an adlayer of Me-amd on Co/Si-terminated CoSi2(110) (1.62 nm² cell, Me-amd: N,N'-dimethylacetamidinate) was studied in rev-vdW-DF2 (remark: not checked against measurements; a forced packing, past saturation), where its ΔEf per adsorbate at θ = 4.3 nm⁻² (ref. CH4(g), NH3(g), H2(g)) equals 3.92 eV and its ΔEf per adsorbate at θ = 4.9 nm⁻² (ref. CH4(g), NH3(g), H2(g)) equals 4.52 eV.

Al(CH3) overlayer on Rh(100) (1.16 nm² cell) was studied in rev-vdW-DF2 (remark: not checked against measurements; lies above a mixture of thinner and denser layers in rev-vdW-DF2), where its average formation energy per adsorbate with respect to solid Al, CH4 gas and H2 gas, 3.4 adsorbates/nm² equals -1.87 eV and its average formation energy per adsorbate with respect to solid Al, CH4 gas and H2 gas, 5.2 adsorbates/nm² equals -1.90 eV.

atomic carbon overlayer on the iridium (100) surface (1.19 nm² cell) was studied in r²SCAN+rVV10//rev-vdW-DF2 (remark: the surface itself rearranges; a forced packing, past saturation), where its E_form per adsorbate (mean, 15.9 nm⁻², reference states CH4(g), H2(g)) equals 2.19 eV.

F/RuAl(110) adlayer system with atomic F on the mixed Al/Ru termination (1.01 nm² cell) was studied in rev-vdW-DF2 (remark: not checked against measurements), where its average formation energy per adsorbate at a coverage of 1.0 nm⁻², relative to gas-phase F2 equals -3.59 eV, its average formation energy per adsorbate at a coverage of 3.9 nm⁻², relative to gas-phase F2 equals -3.62 eV, its average formation energy per adsorbate at a coverage of 5.9 nm⁻², relative to gas-phase F2 equals -3.64 eV, its average formation energy per adsorbate at a coverage of 7.9 nm⁻², relative to gas-phase F2 equals -3.60 eV and its average formation energy per adsorbate at a coverage of 9.9 nm⁻², relative to gas-phase F2 equals -3.58 eV.

O overlayer of adatoms on Al-terminated Ni2Al3(10-11) (1.21 nm² cell) was studied in r²SCAN+rVV10//rev-vdW-DF2 (remark: not checked against measurements; the surface itself rearranges), where its average formation energy per adsorbate at a coverage of 6.6 nm⁻², relative to gas-phase O2 equals -4.67 eV and its average formation energy per adsorbate at a coverage of 12.4 nm⁻², relative to gas-phase O2 equals -4.56 eV.

an adlayer of atomic Cu on Al/Cu-terminated θ-CuAl2(101) (1.41 nm² cell) was studied in r²SCAN+rVV10//rev-vdW-DF2 (remark: not checked against measurements; the surface itself rearranges; at best metastable in rev-vdW-DF2; lies above a mixture of thinner and denser layers in rev-vdW-DF2; may be far too high, as forms that rebuild the surface were set aside), where its average formation energy per adsorbate at a coverage of 14.9 nm⁻², relative to bulk Cu equals 0.20 eV and its average formation energy per adsorbate at a coverage of 21.3 nm⁻², relative to bulk Cu equals 0.11 eV.

F overlayer of adatoms on Al-terminated NiAl(100) (1.0 nm² cell) was studied in r²SCAN+rVV10//rev-vdW-DF2 (remark: not checked against measurements; the surface itself rearranges), where its average formation energy per adsorbate at a coverage of 14.1 nm⁻², relative to gas-phase F2 equals -4.89 eV.